Computed values

triclinic AgGaP$_{2}$Se$_{5}$S [P1]; r2SCAN+D3(BJ); lowest optical phonon at the zone centre (negative if imaginary) 34.53 cm⁻¹
cubic Ca$_{3}$PBr$_{3}$ [Pm$\bar{3}$m], -1% uniaxial deformation along [001]; HSE06; calculated band gap 2.47 eV